Calculated properties

[r2SCAN] FeNi2Rh (I4/mmm): E_f = -0.12 eV atom⁻¹
[r2SCAN+rVV10] Cs5As2Cl2 (Cmce): E_f = -1.35 eV atom⁻¹
[r2SCAN] Ca5Mg4Ga (P4/mmm): E_f = -0.16 eV atom⁻¹
[r2SCAN+rVV10] Co2NbS3 (P21/m): E_f = -0.67 eV atom⁻¹
[r2SCAN] Ti6CuGa2 (P-62m): E_f = -0.29 eV atom⁻¹
[r2SCAN+rVV10] Rb4Ag3Cl10 (I4/mmm): E_f = -1.47 eV atom⁻¹
[r2SCAN] Na4NiMn3S8 (R-3m): E_f = -1.03 eV atom⁻¹
[r2SCAN] RbAgH2 (I-42d): E_f = -0.11 eV atom⁻¹